Calculations on the reaction BuSH → SBu* + H* (by S-H scission, opening one of the surface's Si-O bonds; BuSH = butanethiol) on (101)-oriented α-cristobalite SiO$_{2}$ with single ≡Si–OH groups at a surface concentration of 4.9 nm⁻² (1.63 nm² periodic slab model) with rev-vdW-DF2//r2SCAN+rVV10 (remark: not checked against measurements) yield a reaction energy before product desorption, relative to the separated reactants of 1.00 eV.
With rev-vdW-DF2//r2SCAN+rVV10, we obtain for the ligand transfer F* + SiCl3(CH3) → Cl* + SiFCl2(CH3), which hands Cl to a top Al atom (originally bonded to 3 O and 3 F) on fluorinated alpha-Al$_{2}$O$_{3}$(0001), 15.3 F/nm² (in-plane supercell area: 1.37 nm2) (remark: not checked against measurements; a surface atom is also pulled from its site) an energy of the adsorbed product state with respect to the separated reactants of 1.52 eV.
Calculations on the reaction Rh(Me-amd)(CO)2* → Rh(CH3NC(CH3)NCH2)(CO)2* + H* on Al/Rh-terminated RhAl(110) (Me-amd: N,N'-dimethylacetamidinate) with r2SCAN+rVV10//rev-vdW-DF2 (remark: this method puts whole depositions too far uphill) yield a ΔE of reaction with adsorbates at infinite separation of -0.25 eV.
With ωB97M-V//r2SCAN+rVV10, we obtain for the reaction OH* + SiMe3(NHSiMe3) → hmds* + H2O (SiMe3(NHSiMe3) = hexamethyldisilazane) on amorphous HfO2 with 6.7 OH per nm² (1.19 nm² cell) (remark: not checked against measurements; one patch of a glass that a learned potential made) a reaction energy before product desorption, relative to the separated reactants of -0.36 eV, a reaction energy from the separated reactants to the separated products of 0.67 eV, a reaction energy from the separated reactants to the separated products, with the surface annealed of 0.33 eV and a byproduct desorption energy, E$_{des}$ of 1.03 eV.
Calculations on *MoOBr$_{3}$ → *MoOBr$_{2}$ + *Br over Mo(110) with r2SCAN+rVV10//rev-vdW-DF2 (remark: this method puts whole depositions too far uphill) yield a ΔE of reaction with adsorbates at infinite separation of -0.11 eV.
Calculations on the reaction C3H9OSi* + H* → C3H10OSi at a full inhibitor layer of (dimethylamino)trimethylsilane (bound by SiMe3(NMe2) + H* → SiC3H9* + C2H7N; 2.7 per nm²) on amorphous WO$_{3}$ with 4.1 OH/nm² (model of the native oxide on W) (1.46 nm² periodic slab model) with optB88-vdW//r2SCAN+rVV10 (remark: r2SCAN+rVV10 missed its lab check on layers' densities and losses; one patch of a glass that a learned potential made) yield a ΔE$_{r}$ (gaseous product desorbed) of 2.75 eV.
With r2SCAN+rVV10//rev-vdW-DF2, we obtain for the reaction Rh(Me-amd)(CO)2* → Rh(CO)2* + Me-amd* on Rh(111) (Me-amd: N,N'-dimethylacetamidinate) (remark: this method puts whole depositions too far uphill; the slab's lower magnetic state isn't used) a ΔE of reaction with adsorbates at infinite separation of -0.12 eV.
Calculations on the reaction HCO* → CO* + H* on Ru/Si-terminated CsCl-type RuSi(110) with RPBE//rev-vdW-DF2 (remark: not checked against measurements) yield a ΔE of reaction with adsorbates at infinite separation of -1.08 eV.
With rev-vdW-DF2, we obtain for the reaction BC* → B* + C* on Al-terminated θ-CuAl2(001) (remark: not checked against measurements) a ΔE of reaction with adsorbates at infinite separation of 0.59 eV.
With rev-vdW-DF2, we obtain for the reaction Mo((CH3)3CN)(N(CH3)2)2* → Mo(N(CH3)2)2* + (CH3)3CN* on Si-terminated hexagonal MoSi2(10-11) (remark: this method puts whole depositions too far uphill) a ΔE of reaction with adsorbates at infinite separation of -0.85 eV.
Calculations on the reaction Ru(tmm)(CO)3 → Ru(tmm)(CO)2* + CO* (Ru(tmm)(CO)3 = tricarbonyl(trimethylenemethane)ruthenium) at a full inhibitor layer of butanal (bound by butanal → C4H7O* + ½ H2; 4.0 per nm²), less one molecule per cell, on clean W(110) surface (1.48 nm² periodic slab model) with optB88-vdW//r2SCAN+rVV10 (remark: not checked against measurements; the inhibitors move aside, over an unknown barrier) yield a reaction energy before product desorption, relative to the separated reactants of -2.17 eV.
Calculations on the surface reaction CCH$_{2}$CH$_{2}$CO(ads) + O(ads) → CCHCH$_{2}$CO(ads) + OH(ads) on Ru(0001) with optB88-vdW//rev-vdW-DF2 (remark: not checked against measurements) yield a ΔE of reaction with adsorbates at infinite separation of 0.75 eV.
With RPBE//rev-vdW-DF2, we obtain for the reaction cyclo[CH(CH3)CH2CH2CH2CH2]* → cyclo[C(CH3)CH2CH2CH2CH2]* + H* on Ir(111) (remark: not checked against measurements) a ΔE of reaction with adsorbates at infinite separation of 0.51 eV.
With RPBE//r2SCAN+rVV10, we obtain for the etch step (*Si)2(*SiCl)SiCl → the surface without it + SiCl2(g) (SiCl2 leaving, with its neighbour's Cl) on Si(100) 2×1 with both atoms of every dimer bearing one Cl (in-plane supercell area: 1.18 nm2) (remark: not checked against measurements; for the first to leave a perfect terrace) a reaction energy with the adsorbed products as the final state of 4.41 eV.
With r2SCAN+rVV10//rev-vdW-DF2, we obtain for protonation of adsorbed acac by NH$_{3}$* to form Hacac* and NH$_{2}$* on Cu(111) (Hacac: acetylacetone (enol), acac: acetylacetonate) (remark: not checked against measurements) a ΔE of reaction with adsorbates at infinite separation of 0.64 eV.
Calculations on CH$_{3}$F* → CH$_{3}$* + F* on Al/Co-terminated CoAl(110) with rev-vdW-DF2 (remark: not checked against measurements) yield a ΔE of reaction with adsorbates at infinite separation of -1.59 eV.